Computed values

At the LAK on r2SCAN geometries level, an O atom (bonded to 4 Zn; 2.83 Å from the defect) at an O vacancy holding one H (charge +1; as H on metal; the missing O was bonded to 1 In and 3 Zn; nearest metals Zn at 1.9 Å, Zn at 2.0 Å, In at 2.4 Å, Zn at 2.8 Å and Zn at 3.1 Å) in non-crystalline In-Zn oxide of metal composition In:Zn = 1:5 (remark: such values missed their lab check; a learned potential made the glass) shows an electric quadrupole coupling constant C_Q of the O-17 nucleus of 2.07 MHz.
According to ωB97M-V/SMD//B3LYP-D4 with no outer waters, Sc(HPO4)(H2O)5⁺ (aq) (pentagonal bipyramidal, singlet, ligand bound by 2 phosphoryl O, protonated at phosphoryl O; ligand, in any protonation state: phosphate) has a Wiberg bond order from Sc to the ligand's phosphoryl O of 0.48, a lowest Sc–O(H2O) WBI of 0.31 and a WBI_max(Sc–OH₂) of 0.35.
According to LAK on r2SCAN geometries, an In atom (with a share of the trapped electrons; neighbours O at 2.15, 2.21, 2.21 and 2.56 Å; nearest metal Ga at 2.59 Å; 3.85 Å from the defect) at an O vacancy holding one H (charge -1; as H on metal; the missing O was bonded to 3 Ga; nearest metals Ga at 1.8 Å, Ga at 1.9 Å, Ga at 2.2 Å, Ga at 3.3 Å and Ga at 3.9 Å) in amorphous In-Ga oxide (In:Ga = 1:5) (remark: such values missed their lab check, which had only other elements; a learned potential made the glass; metals trap two of the electrons, and in HSE06 such forms are almost never as stable as charge +1; the sign means little, as η is near 1) has a ¹¹⁵In NQCC (C_Q) of 426 MHz and a quadrupolar asymmetry parameter η_Q of 0.96.
At the r²SCAN level, Mo_{Al} in wurtzite aluminum nitride (P63mc) (ground-state configuration in each charge state) (remark: the spin is unsure; not checked against measurements) shows an Ω_rel at q = 0 of 5.6 Å^3, a rate of change of formation energy with (001) in-plane biaxial tensile strain at charge 0 of -192 meV/%, a strain derivative of the defect formation energy for uniaxial stress along [100] (tensile strain positive), charge state 0, minimum over defect orientations of -82 meV/% and a rate of change of the formation energy with uniaxial-stress tensile strain along [100], q = 0, highest value over orientations of -62 meV/%.
According to r²SCAN, a Zn atom (bonded to 4 O; 2.98 Å from the defect) at an O vacancy holding two H (charge +2; as one H on metal and a hydroxyl; the missing O was bonded to 1 In and 2 Ga; nearest metals Ga at 1.7 Å, In at 2.2 Å, Ga at 2.5 Å, Zn at 3.0 Å and Ga at 3.5 Å) in a-InGaZnO4 at a low density of 5.53 g/cm³ (remark: not checked against measurements; a learned potential made the glass; without the cell's charged background, about 0.2 eV higher per unit of positive charge; with the core hole its sign may differ) has an initial-state contribution to the Zn 1s binding energy shift from the average over Zn atoms in the defect-free film of -0.16 eV and a Zn 1s BE shift (initial state only, same atom, defective minus pristine) of -0.08 eV.
According to transition-state theory on rev-vdW-DF2//r2SCAN+rVV10, the reaction HfCl4 → HfCl3* + Cl* at a full inhibitor layer of butanethiol (bound by BuSH + OH* → C4H9S* + H2O; 3.3 per nm²), less one molecule per cell, on OH-terminated amorphous HfO2 (6.7 OH nm⁻²) (1.19 nm² supercell, gas pressure 10 Pa) (remark: not checked against measurements; one patch of a glass that a learned potential made; the product can fall back, so it assumes a further step that takes 1 s; with estimated vibrations) has a log₁₀ of the net reaction rate per surface site (s⁻¹) at 150 °C, side reactions ignored of -8.7, a log₁₀ of the net reaction rate per surface site (s⁻¹) at 250 °C, side reactions ignored of -7.1 and a log₁₀ of the net reaction rate per surface site (s⁻¹) at 350 °C, side reactions ignored of -6.9.
At the r2SCAN+rVV10 level, the reaction Si-N + HF → Si-F + H-N of one molecule with one Si-N bond in amorphous SiBCN (hydrogen content 8 at.%, cell composition Si28B24N54C8H10) (at one 1.67 Å bond picked as typical, with the attacked Si bonded to 3 N and 1 C, and the leaving N to 3 Si at angles of 124° and 140° to the bond, in the product) (remark: the glass is a bond-switching model; other bonds change too; the molecule falls apart with no barrier; the attacked bond doesn't fully break) shows a Bader charge on the attacked Si atom of 3.04 e, an atoms-in-molecules (AIM) net charge of the leaving nitrogen of -2.04 e, a Bader effective charge of the F atom originating from the molecule of -0.89 e and a net Bader charge on the transferring H of 0.45 e.
According to PBE0-D3(BJ)/SMD//B3LYP-D4, H3PO4-induced Si–N scission of Si(OSiH3)3-NHSiH3 (SiON cluster model) in water (associative attack at 1 molar etchant, with 3 more water molecules included explicitly) (remark: this method missed its lab check) has a Gibbs free energy of association of the separated reactants into the reactant complex at 25 °C of 23.9 kJ mol⁻¹, a Gibbs energy of activation Δ‡G for TS1 measured from the isolated reactants (formation of the Si-O bond, 25 °C) of 56.6 kJ mol⁻¹, a ΔG_IM relative to the sum of the isolated reactants (adduct intermediate, T = 25 °C) of 16.9 kJ mol⁻¹, a ΔG_TS2 relative to the free reactants (Si-N breaking, T = 25 °C) of 22.4 kJ mol⁻¹ and a G(product complex) − G(separated reactants) at 25 °C of -19.9 kJ mol⁻¹.
At the optB88-vdW//rev-vdW-DF2 level, *WCl2 → *WCl + *Cl on t-WSi2(112) (tetragonal phase, Si-terminated) (remark: the same calculation in rev-vdW-DF2 missed its lab check) shows a forward activation barrier from the adsorbed reactant of 0.01 eV.
According to transition-state theory on ωB97M-V//r2SCAN+rVV10, HfCl4 adsorbed on a full inhibitor layer of butyltrihydroxysilane (bound by Si(nBu)(OH)3 + NH2* → SiC4H11O3* + NH3; 3.4 per nm²), less one molecule per cell, on amorphous Si3N4 with 4.3 NH2 and 4.3 NH per 100 Å² of surface (1.16 nm² periodic slab model) (remark: not checked against measurements; one patch of a glass that a learned potential made; the reference layer relaxed to a lower form; the slab has a lower form; with estimated vibrations) has an activation energy for molecular desorption from the Arrhenius equation at 250 °C of 1.95 eV, a common logarithm of k_des in s⁻¹ for the molecularly adsorbed species leaving intact at 150 °C of -4.4, a common logarithm of k_des in s⁻¹ for the molecularly adsorbed species leaving intact at 250 °C of 0.0 and a common logarithm of k_des in s⁻¹ for the molecularly adsorbed species leaving intact at 350 °C of 3.0.
According to r2SCAN+rVV10, P42/nmc tetragonal Hf0.5Zr0.5O2, Ba on 9.38% of cation sites, compensating O vacancies on 4.69% of O sites (fully relaxed Zr15Hf14Ba3O61 supercell, one special quasi-random structure) (remark: not checked against measurements; the tetragonal cell is distorted, and is tetragonal only on average) has an isotropic aggregate bulk modulus, (K_V + K_R)/2 of 169 GPa and an isotropic aggregate shear modulus, (G_V + G_R)/2 of 74 GPa.
At the PBE0-D3(BJ)//ωB97X-D3(BJ) level, the gas-phase dissociative electron attachment e⁻ + Si(NMe2)2(OiPr) → Si(NMe2)2 + OiPr⁻ (remark: not checked against measurements) shows a thermodynamic threshold energy at 0 K of 1.33 eV.
At the optB86b-vdW on r2SCAN geometries level, vacancy-mediated cobalt diffusion in tantalum monocarbide (TaC) (Fm-3m) (substitutional on the Ta site, paired with V_Ta) (remark: not checked against measurements) shows a solute–vacancy binding energy (positive = attractive) of -0.03 eV.
At the non-spin-polarized r2SCAN+rVV10//rev-vdW-DF2 in VASP level, the dissociation of adsorbed CCHCHCCCH2CC into adsorbed CCHCHCCCHCC and H on Ir(211) (remark: the same calculation in rev-vdW-DF2 missed its lab check; these minima needn't be the lowest) shows a forward reaction barrier relative to the local minimum directly before the TS of 0.774 eV and a reverse barrier from the local minimum just after the transition state of 0.298 eV.
According to r²SCAN, tungsten (W) (Im-3m) (sheared along [-1-11] on (123), cell otherwise free to relax) (remark: not checked against measurements) has a shear strain (engineering) at peak stress of 17.5 %.
At the CCSD(T)//ωB97M-V level, the gas-phase reaction RhCp(chd) + NH3 → Rh(NH2)(chd) + CpH (chd: 1,3-cyclohexadiene) (remark: not checked against measurements; the saddle lies below the separated products; the barrier from the reactants' complex may be much higher) shows an enthalpy of activation at 298 K (one step, relative to separated reactants) of 169.2 kJ mol⁻¹.
According to r2SCAN-D4//ωB97X-D3(BJ), dissociative electron capture by gaseous ReOF2 to give ReOF + F⁻ (remark: not checked against measurements) has a thermodynamic threshold energy at 0 K of 2.32 eV.
According to r2SCAN+rVV10, atomic H/TiN(100), clean surface (θ = 0.86 nm⁻²) has a sum of the net atomic Bader charges over the adsorbate of -0.53 e, a change in work function on adsorption (ΔΦ) of 0.51 eV and an absolute value of the Hirshfeld magnetic moment on the adsorbate of 0.00 μB.
According to r²SCAN, an O atom (bonded to 1 In, 1 Ga and 1 Zn; 3.46 Å from the defect) at an O vacancy holding two H (charge 0; as two H on metals; the missing O was bonded to 1 In, 1 Ga and 1 Zn; nearest metals Ga at 2.2 Å, Zn at 2.2 Å, In at 2.3 Å, Zn at 3.3 Å and Zn at 3.5 Å) in amorphous oxide with a metal composition of In:Ga:Zn = 1:3:6 (remark: not checked against measurements; a learned potential made the glass; with the core hole its sign may differ) has an initial-state contribution to the O 1s binding energy shift from the average over O atoms in the defect-free film of -0.28 eV and an O 1s BE shift (initial state only, same atom, defective minus pristine) of -0.03 eV.
According to r2SCAN+rVV10, the etch step (*NH)2(*O)SiF + HF(g) + H2O(g) → (*NH)2SiF2 + *OH + H2O(g) (HF breaking the Si-O back bond, with H2O as the proton's relay) on amorphous Si2N2O with surface concentrations [NH2] = 1.7 nm⁻², [OH] = 3.4 nm⁻² and [NH] = 3.4 nm⁻² (reactant geometry at the Si center: r(Si-F) = 1.59 Å, r(Si-O) = 1.64 Å, r(Si-N) = 1.69, 1.71 Å, the 1.64 Å bond dissociates, in-plane cell area 1.18 nm²) (remark: not checked against measurements; its edge-sharing tetrahedra may be unusually reactive; one patch of a glass that a learned potential made; one site of one small amorphous model; the surface is metastable, as it has a lower form) has a ΣE(isolated products) − ΣE(isolated reactants) of -0.83 eV, an energy change on forming the adsorbed products from the separated reactants of -1.44 eV and an E_des of the gaseous product of 0.60 eV.
According to DD-r2SCAN, Sn_{In} in CuAu-type InGaAs2 (atomically ordered alloy, global-minimum geometry for each charge state q) (remark: not checked against measurements) has an Ω_rel for q = +1 with E_F at the valence-band maximum of 2.6 Å^3, a trace of the relaxation volume tensor for q = +1, E_F at the CBM of 18.6 Å^3, a slope of defect formation energy vs. (001) biaxial tensile strain, charge state +1, Fermi level at VBM of -54 meV/% and a sensitivity of the formation energy to tensile strain along [100] of the tetragonal unit cell with transverse directions stress-free, charge state +1, E_F = VBM of -27 meV/%.
At the r²SCAN level, the Σ5 (310)[001] symmetric tilt coincidence-site-lattice boundary in CsCl-type RuAl with Mn occupying the Al site (replacing aluminum 2.0 Å from the grain-boundary plane, one solute atom for every 0.84 nm²) (remark: not checked against measurements) shows a segregation energy from substitutional solution in the RuAl bulk (negative when the solute is bound) of 0.30 eV.
At the HSE06//r2SCAN+rVV10 level, initially clean anatase TiO2(101) after substitution of 1.7 O atoms per nm², each by 2 Cl (in-plane supercell area: 1.16 nm2) shows an E_VBM − E_vac of the slab of -8.88 eV and an E_LUMO − E_vac of the slab of -5.44 eV.
At the ωB97M-V/SMD//B3LYP-D4 with no outer waters level, the aqueous conversion of [Sb(H2PO4)(OH)2(H2O)2] (roughly square pyramidal, singlet, ligand bound by 1 phosphoryl O, protonated at phosphoryl O ×2) to [Sb(H2PO4)(OH)2(H2O)] (seesaw, singlet, ligand bound by 1 phosphoryl O, protonated at phosphoryl O ×2) (balanced by liquid water; ligand, in any protonation state: phosphate) (remark: not checked against measurements) shows a standard free energy change ΔG° at 25 °C of -3.9 kJ mol⁻¹.